## tetragonal LaYAg2Bi4 intermetallic in P4mm, tetragonal
r2SCAN+rVV10 results
plasma frequency: 4.43 eV
rms Fermi velocity: 7.63 ×10⁵ m/s
resistivity times mean free path: 22.5 ×10⁻¹⁶ Ω m²
lowest plasma frequency: 2.39 eV
highest plasma frequency: 5.16 eV
resistivity times mean free path along best axis: 17.8 ×10⁻¹⁶ Ω m²

## monoclinic Ag3CuCl8 (silver copper chloride) in C2/m, monoclinic
hybrid DFT (HSE06) results
theoretical least direct gap: 1.53 eV

## tetragonal FeCo2NiN (iron cobalt nickel nitride) in P4/mmm, tetragonal
r2SCAN+SOC results
magnetic anisotropy constant: -0.98 MJ/m³
magnetic anisotropy energy: -0.079 meV per magnetic atom
spin magnetisation: 1.52 T

## orthorhombic AlPSe4 in I222, orthorhombic
r2SCAN+rVV10 results
volume: 27.9 Å³ per atom

## rhombohedral MgNiO2 (magnesium nickel oxide) in R-3m, rhombohedral
r2SCAN+U shifted to the HSE06 gap results
refractive index at long wavelengths: 1.89
electronic permittivity: 3.57
refractive index at 589 nm: 1.92
birefringence at long wavelengths: 0.006
birefringence at 589 nm: 0.009
Abbe number: 41

## Si19Te8 in R3c
DFT (r2SCAN) results
mean Bader basin volume (Si): 17.5 Å³
mean Bader basin volume (Te): 31.7 Å³

## Ca3IrSn3 in C2/m
DFT (r2SCAN) results
elastic constant (C11): 95.0 GPa
elastic constant (C12): 30.8 GPa
elastic constant (C13): 33.6 GPa
elastic constant (C22): 93.4 GPa
elastic constant (C23): 41.5 GPa
elastic constant (C33): 93.8 GPa

## monoclinic LaCuTeS in P21/c, monoclinic
DFT (r2SCAN) results
shear modulus: 34.4 GPa
Young's modulus: 87.8 GPa
Poisson ratio: 0.27
density: 6.33 g/cm³
hydrostatic bulk modulus: 64.1 GPa
universal anisotropy index: 0.26